{"compound": "Pb₂Mg₂SeTe₃", "space_group": "P-4m2, tetragonal", "method": "LAK", "formation energy [eV/atom]": -0.7}
{"compound": "In₈B₂AsPSb₈", "space_group": "C222, orthorhombic", "method": "DFT-PBEsol", "calculated band gap E_g [eV]": 0.0}